First-principles data

Compound & Space group & Functional & Remark & ΔH$_{mix}$ relative to Cr$_{2}$Fe (Fmmm) and Mo$_{2}$Fe (Fmmm) [meV/atom] \\
\hline
orthorhombic CrMo$_{3}$Fe$_{2}$ & Amm2, No. 38 & SCAN+rVV10 & doubtful: it includes the strain energy of another functional's geometry & -125.1 \\